Computed values

Q: What does r²SCAN give for orthorhombic YNiSi (space group Pnma)?
A: The reflectance (450 nm) is 40 %, the reflectance (550 nm) is 45 %, the reflectance (633 nm) is 47 % and the reflectance (650 nm) is 47 %.

Q: What does r2SCAN+rVV10 give for triclinic C$_{11}$H$_{11}$N$_3$O$_4$ (space group P$\bar{1}$)?
A: The electron effective mass is 3.50 electron masses.